Computed values

Within ωB97M-V//ωB97X-D3(BJ), gaseous GaMe2(OEt) (name: ethoxodimethylgallium) (remark: the ion is at best metastable) is found to have a Ga(4p) character of the attached electron's orbital at the anion's equilibrium geometry of 45 %, a Ga(4s) character of the attached electron's orbital at the anion's equilibrium geometry of 19 %, a C(2p) character of the attached electron's orbital at the anion's equilibrium geometry of 8 %, a H(1s) character of the attached electron's orbital at the anion's equilibrium geometry of 7 %, an O(2p) character of the attached electron's orbital at the anion's equilibrium geometry of 5 % and a C(2s) character of the attached electron's orbital at the anion's equilibrium geometry of 4 %.
Within ωB97M-V//ωB97X-D3(BJ), gaseous GaPhCl2 (name: dichloro(phenyl)gallium) is found to have a Ga(4p) character of the attached electron's orbital at the anion's equilibrium geometry of 32 %, a Ga(4s) character of the attached electron's orbital at the anion's equilibrium geometry of 28 %, a Cl(3p) character of the attached electron's orbital at the anion's equilibrium geometry of 17 %, a C(2p) character of the attached electron's orbital at the anion's equilibrium geometry of 11 %, a proportion of the additional electron's orbital in the relaxed negative ion not described by the free atoms' occupied shells of 8 % and a √⟨r²⟩ of the excess-electron orbital at the anion's equilibrium structure of 2.1 angstrom.